Computed values

formula & symmetry & system & functional & remark & isotropic ¹⁷⁷Hf hyperfine coupling a [MHz] & axial ¹⁷⁷Hf hyperfine coupling b (A∥ = a + 2b) [MHz] \\
\hline
o-hafnium oxide & #29 & ($\mathrm{N_{O}}$ + $\mathrm{F_{O}}$) complex, charge -1, spin 1/2, on the O site with 3 Hf at a mean 2.10 Å and the O site with 4 Hf at a mean 2.18 Å, about C1 symmetry, nucleus: Hf with 7 O at 2.04 to 2.24 Å, 3.37 Å from the atom with the most spin & HSE06 hybrid DFT & hardly checked against measurements for such a metal; this charge is never the stable one; the electron may be partly the host's own; the orbital term is left out, and may be large; the isotropic part lacks core polarization & 32.5 & -0.93 \\